Simulation summary

## Ag3(NO3)2(N3) (Cmc21), (010) surface, ending in 2 O over Ag
DFT (r2SCAN) results
γ<sub>surf</sub>: 0.2 J m⁻²

## orthorhombic Ba<sub>3</sub>ScCO<sub>3</sub>F<sub>7</sub>(2 2 1) slab (Cmcm), F termination above O
DFT (r2SCAN) results
γ<sub>surf</sub>: 0.5 J m⁻²

## cubic perovskite NbSrO<sub>3</sub>(1 1 0) slab (Pm-3m), a half layer of O termination above SrNbO
DFT (r2SCAN) results
γ<sub>surf</sub>: 1.5 J m⁻²

## monoclinic VInF<sub>4</sub>(3 1 -1) slab (C2/c), F termination above F and F
r2SCAN+U results
γ<sub>surf</sub>: 0.4 J m⁻²